Calculated properties

formula, symmetry, system, functional, remark, result
Al4GaAs3Sb2, "R3m, No. 160", -, PBEsol, doubtful: the gap is so narrow that the bands may be crossed or inverted, calculated min. direct gap 0.045 eV
C15 Ni2Hf, "Fd-3m, No. 227", "Pt atom occupying a Ni lattice site (Pt_Ni), 1-in-16 replacement", LDA, -, density of states N(E) averaged over approximately E_F ± 0.4 eV 0.777 states/eV per atom
SnSi3CGe3, "R3m, No. 160", "neutral Ge vacancy defect (Vac_Ge), 32 atoms/cell", PBE, -, average outward movement of the atoms coordinating the defect site -0.379 Å; maximum host-atom displacement Δr_max 0.948 Å
AlBNP, P3m1, "(11-20) surface, 11.1 Å film", HSE06@PBE, -, calculated band gap 2.27 eV